First-principles data

formula	space group	method	remark	result
MgCuO2	P3m1	CHGNet 0.3.0 (machine-learned potential)	-	elastic stiffness c44 20.40 GPa; Hill-averaged Poisson ratio 0.415; longitudinal wave velocity of the polycrystalline aggregate 5.455 km s⁻¹; vt (polycrystal) 2.081 km s⁻¹; Debye characteristic temperature from elastic data 308.1 K
SrCaFeNbO₆	F4̄3m	SCAN	-	N(E) within ~0.2 eV of EF 0.386 states/eV per atom; spin polarisation near the Fermi level -100 %; largest local spin magnetic moment μ_spin 0.904 μ_B
CdHgPCl	P3m1	AM05	-	ΔEf -0.20 eV per atom
HfTiVN₃	P3m1	PBE	doubtful: it includes the strain energy of another functional's geometry	ΔEf -1.66 eV per atom